Formula & Space group & Theory & Result \\
\hline
Sc4Zn2InGa & R-3m, #166 & DFT-r2SCAN & C11 164 GPa; C12 51.0 GPa; C13 29.0 GPa; C33 187 GPa; C44 39.1 GPa; C14 -24.8 GPa \\
HfTaNb4 & C2/m, #12 & DFT-r2SCAN & C44 21.3 GPa; C55 27.8 GPa; C66 17.8 GPa; C15 16.3 GPa; C25 5.3 GPa; C35 -12.7 GPa \\
La6RhZn5 & Immm, #71 & DFT-r2SCAN & C44 21.8 GPa; C55 14.4 GPa; C66 25.6 GPa \\
Ti2ZnAl3 & Cmmm & DFT-r2SCAN & C44 110 GPa; C55 111 GPa; C66 88.0 GPa \\
Ca2MgIn & Cmcm, #63 & DFT-r2SCAN & C11 76.0 GPa; C12 13.2 GPa; C13 7.6 GPa; C22 72.7 GPa; C23 22.5 GPa; C33 62.9 GPa \\
Hf2Nb2Rh & I4/mmm, #139 & DFT-r2SCAN & C11 234 GPa; C12 126 GPa; C13 123 GPa; C33 255 GPa; C44 58.9 GPa; C66 52.0 GPa \\
Ti2PSe2 & R-3m, #166 & r2SCAN+rVV10 & C11 165 GPa; C12 40.4 GPa; C13 19.7 GPa; C33 58.8 GPa; C44 18.0 GPa; C14 -6.2 GPa \\
Hf3NiIr2ZnAl2 & Amm2, #38 & DFT-r2SCAN & C11 176 GPa; C12 159 GPa; C13 157 GPa; C22 261 GPa; C23 114 GPa; C33 264 GPa \\
SnAs2Se4 & R-3m, #166 & r2SCAN+rVV10 & C11 98.4 GPa; C12 34.7 GPa; C13 24.7 GPa; C33 44.9 GPa; C44 26.6 GPa; C14 10.6 GPa \\
bixbyite-type chromia & - & r2SCAN+U & C11 353 GPa; C12 152 GPa; C44 127 GPa \\
La2IrAgAl & P21/m & DFT-r2SCAN & C46 7.0 GPa \\
Mg2Ti3VS8 & Cm & DFT-r2SCAN & C44 24.1 GPa; C55 24.1 GPa; C66 34.4 GPa; C15 -11.1 GPa; C25 9.1 GPa; C35 -1.8 GPa \\
C2H6K3O8P & P-1, #2 & r2SCAN+rVV10 & C45 -1.8 GPa; C46 0.0 GPa; C56 3.1 GPa \\
LaPtAg & Pnma, #62 & DFT-r2SCAN & C11 131 GPa; C12 80.9 GPa; C13 60.7 GPa; C22 127 GPa; C23 80.9 GPa; C33 137 GPa \\
Ba2Au2Bi3 & C2/m, #12 & r2SCAN+rVV10 & C44 25.2 GPa; C55 18.7 GPa; C66 30.9 GPa; C15 0.3 GPa; C25 -4.0 GPa; C35 4.4 GPa \\
Mg6Ir7Al16 & Fm-3m, #225 & DFT-r2SCAN & C11 204 GPa; C12 108 GPa; C44 88.0 GPa \\
Mg2Sn2As3P & C2 & r2SCAN+rVV10 & C11 91.5 GPa; C12 46.6 GPa; C13 33.2 GPa; C22 80.8 GPa; C23 45.8 GPa; C33 91.0 GPa \\
MgFeGe2O6 & C2/c, #15 & r2SCAN+U & C46 13.6 GPa \\
TaPd2Te3 & P21/m, #11 & r2SCAN+rVV10 & C11 44.1 GPa; C12 27.0 GPa; C13 26.8 GPa; C22 70.7 GPa; C23 34.3 GPa; C33 88.6 GPa \\
LiCeF5 & I41/a, #88 & DFT-r2SCAN & C11 79.2 GPa; C12 52.5 GPa; C13 38.7 GPa; C33 92.7 GPa; C44 45.6 GPa; C66 54.4 GPa \\
ZrTi2Pt4Sb4 & I-42m, #121 & DFT-r2SCAN & C11 184 GPa; C12 106 GPa; C13 103 GPa; C33 174 GPa; C44 58.0 GPa; C66 66.8 GPa \\
CaPdAsO6 & P312, #149 & DFT-r2SCAN & C11 252 GPa; C12 133 GPa; C13 72.0 GPa; C33 124 GPa; C44 51.2 GPa; C15 -16.7 GPa \\
Bi2SbSe4 & C2/m, #12 & r2SCAN+rVV10 & C46 0.7 GPa \\
Ba8Mg2Au & C2/m, #12 & DFT-r2SCAN & C11 20.4 GPa; C12 9.0 GPa; C13 9.2 GPa; C22 21.6 GPa; C23 7.2 GPa; C33 23.4 GPa \\
GdBi & Fm-3m & r2SCAN+rVV10 & C11 146 GPa; C12 14.6 GPa; C44 23.1 GPa \\
Sr2Sb2O2Te3 & C2/m, #12 & r2SCAN+rVV10 & C44 20.5 GPa; C55 30.1 GPa; C66 11.8 GPa; C15 5.5 GPa; C25 6.1 GPa; C35 7.1 GPa \\
CaLa8Ir4 & C2/m & DFT-r2SCAN & C46 2.4 GPa \\
Zr2TiPd4As4 & Pm, #6 & DFT-r2SCAN & C11 170 GPa; C12 102 GPa; C13 94.1 GPa; C22 196 GPa; C23 115 GPa; C33 244 GPa \\
YZnAl3 & I4mm & DFT-r2SCAN & C11 131 GPa; C12 56.4 GPa; C13 58.7 GPa; C33 149 GPa; C44 51.5 GPa; C66 59.0 GPa \\
La2IrCuGe4 & Amm2, #38 & DFT-r2SCAN & C11 152 GPa; C12 69.8 GPa; C13 78.1 GPa; C22 142 GPa; C23 67.5 GPa; C33 175 GPa \\
CaCr2Se4 & P2/m, #10 & DFT-r2SCAN & C11 124 GPa; C12 29.3 GPa; C13 35.1 GPa; C22 127 GPa; C23 26.9 GPa; C33 77.4 GPa \\
MgTiN2 & R-3m, #166 & DFT-r2SCAN & C11 500 GPa; C12 107 GPa; C13 75.6 GPa; C33 448 GPa; C44 138 GPa; C14 -21.7 GPa \\